Simulation summary

| Formula | Symmetry | Functional | Result |
|---|---|---|---|
| AgIn2Ti | P4/mmm | r2SCAN | resistivity times mean free path along worst axis 21.9 ×10⁻¹⁶ Ω m² |
| AgPt2Te3 | P-3m1 | r2SCAN | resistivity times mean free path along worst axis 146 ×10⁻¹⁶ Ω m² |
| Pd9Sn2Te | P4/mmm | r2SCAN | resistivity times mean free path along worst axis 44.2 ×10⁻¹⁶ Ω m² |
| AsBaPt | P-6m2 | r2SCAN+rVV10 | resistivity times mean free path along worst axis 79.1 ×10⁻¹⁶ Ω m² |
| C2Zr3 | Fddd | r2SCAN | resistivity times mean free path along worst axis 41.4 ×10⁻¹⁶ Ω m² |
| Al3Au7 | P6_3mc | r2SCAN | resistivity times mean free path along worst axis 21.8 ×10⁻¹⁶ Ω m² |
| Mg2PdSn2 | I41/amd | r2SCAN | resistivity times mean free path along worst axis 50.0 ×10⁻¹⁶ Ω m² |
| Cr2MnRu | P4mm | r2SCAN | resistivity times mean free path along worst axis 61.9 ×10⁻¹⁶ Ω m²; spin polarisation of current 1 % |